Simulation summary

We ran WC on a thin (001)-oriented layer of Pt-Ni-Cu compound Pt4NiCu4 (about 7 Å thick (on the ordered crystal's own axes), with Ag for the outermost Cu) and found that its near-Fermi-level density of states (DOS, window half-width ≈ 0.2 eV) is 1.001 states/eV per atom.